reaction Ru(PhEt)(chd)* → Ru(chd)* + PhEt* on Ru(10-15) precovered with 5.9 NH per nm², 1.69 nm² cell, PhEt: ethylbenzene, chd: 1,3-cyclohexadiene / harmonic transition-state theory on optB88-vdW//rev-vdW-DF2 (remark: the same calculation in rev-vdW-DF2 missed its lab check on clean surfaces' barriers; a bond is so stretched that an adsorbate may be little more than its pieces; the layer rearranges into a higher form than its reference, and a lower one may exist; an adsorbate's ring lies on the surface, and has nearly left its metal; it may split as it lands; the search may have missed a lower arrangement of the layer; may be too fast, as any rise to the separated fragments isn't counted) / decadic logarithm of the forward rate coefficient in s⁻¹ at 200 °C 8.9 / decadic logarithm of the forward rate coefficient in s⁻¹ at 300 °C 9.6 / decadic logarithm of the forward rate coefficient in s⁻¹ at 400 °C 10.1
the reaction Ir(cod)* → Ir(cyclo[CCH2CH2CHCHCH2CH2CH])* + H* on Ir(100), cod: 1,5-cyclooctadiene / harmonic transition-state theory on RPBE//rev-vdW-DF2 / decadic logarithm of the forward rate coefficient in s⁻¹ at 200 °C 4.4 / decadic logarithm of the forward rate coefficient in s⁻¹ at 300 °C 5.8 / decadic logarithm of the forward rate coefficient in s⁻¹ at 400 °C 6.8 / log₁₀(k_−1/s⁻¹), reverse step, per site with θ = 1 for each reacting adsorbate, T = 300 °C 7.9
reaction Cu(dmap)2* → Cu(dmap)* + dmap* on Al-terminated θ-CuAl2(001), dmap: 1-dimethylamino-2-propoxide / harmonic transition-state theory on r²SCAN+rVV10//rev-vdW-DF2 (remark: the same calculation in rev-vdW-DF2 missed its lab check on barriers; a bond is so stretched that an adsorbate may be little more than its pieces) / decadic logarithm of the forward rate coefficient in s⁻¹ at 200 °C 10.1 / decadic logarithm of the forward rate coefficient in s⁻¹ at 300 °C 10.5 / decadic logarithm of the forward rate coefficient in s⁻¹ at 400 °C 10.8
surface dissociation step CH3NH* + * → CH2NH* + H* on Al/Ru-terminated RuAl(110) / harmonic transition-state theory on optB88-vdW//rev-vdW-DF2 (remark: the same calculation in rev-vdW-DF2 missed its lab check on barriers) / decadic logarithm of the forward rate coefficient in s⁻¹ at 200 °C 8.2 / decadic logarithm of the forward rate coefficient in s⁻¹ at 300 °C 9.0 / decadic logarithm of the forward rate coefficient in s⁻¹ at 400 °C 9.5 / log₁₀(k_−1/s⁻¹), reverse step, per site with θ = 1 for each reacting adsorbate, T = 300 °C 5.3
SiH2I2(ads) → SiH2I(ads) + I(ads) on Si-terminated TaSi2(10-12), CH3O-precovered at 7.9 nm⁻², 1.53 nm² surface supercell / harmonic transition-state theory on optB88-vdW//rev-vdW-DF2 (remark: the same calculation in rev-vdW-DF2 missed its lab check on clean surfaces' barriers; the surface itself rearranges; the layer rearranges into a lower form than its reference; an adsorbed state may be short-lived; it may split as it lands; the layer has a lower arrangement that the search missed; counts from the reactant's rearranged layer; the top may be too high, as its layer is in a higher form than the reactant's; the search may have missed a lower arrangement of the layer; may include a further rebuilding of the surface; the barrier may be far too high, as the top wasn't joined to the reactant; no saddle, as the path falls straight to the products; further bonds break past the saddle) / decadic logarithm of the forward rate coefficient in s⁻¹ at 200 °C -2.8 / decadic logarithm of the forward rate coefficient in s⁻¹ at 300 °C -0.3 / decadic logarithm of the forward rate coefficient in s⁻¹ at 400 °C 1.4
the reaction Rh(EtCp)(CO)2* → Rh(cyclo[C(CHCH3)CHCHCHCH])(CO)2* + H* on Rh(111) precovered with 1.3 (EtCp) per nm², 1.57 nm² cell / harmonic transition-state theory on optB88-vdW//rev-vdW-DF2 (remark: the same calculation in rev-vdW-DF2 missed its lab check on clean surfaces' barriers; may be too fast, as any rise to the separated fragments isn't counted) / decadic logarithm of the forward rate coefficient in s⁻¹ at 200 °C 6.9 / decadic logarithm of the forward rate coefficient in s⁻¹ at 300 °C 7.9 / decadic logarithm of the forward rate coefficient in s⁻¹ at 400 °C 8.6 / log10 of the reactive sticking coefficient at 300 °C, neglecting site blocking by the layer 0.0
the reaction Hf(NH2)Br4* → HfBr4* + NH2* on Hf/N-terminated HfN(100) / harmonic transition-state theory on r²SCAN+rVV10//rev-vdW-DF2 (remark: the same calculation in rev-vdW-DF2 missed its lab check on barriers) / decadic logarithm of the forward rate coefficient in s⁻¹ at 200 °C 0.7 / decadic logarithm of the forward rate coefficient in s⁻¹ at 300 °C 2.8 / decadic logarithm of the forward rate coefficient in s⁻¹ at 400 °C 4.3 / log₁₀(k_−1/s⁻¹), reverse step, per site with θ = 1 for each reacting adsorbate, T = 300 °C 3.8
the reaction Ta((CH3)3CN)(N(CH3)2)2(NH2)* → Ta((CH3)3CN)(N(CH3)2)(NH2)* + N(CH3)2* on N-terminated ε-TaN(10-11) / harmonic transition-state theory on optB88-vdW//rev-vdW-DF2 (remark: the same calculation in rev-vdW-DF2 missed its lab check on barriers) / decadic logarithm of the forward rate coefficient in s⁻¹ at 200 °C 10.0 / decadic logarithm of the forward rate coefficient in s⁻¹ at 300 °C 10.7 / decadic logarithm of the forward rate coefficient in s⁻¹ at 400 °C 11.2 / log₁₀(k_−1/s⁻¹), reverse step, per site with θ = 1 for each reacting adsorbate, T = 300 °C 0.3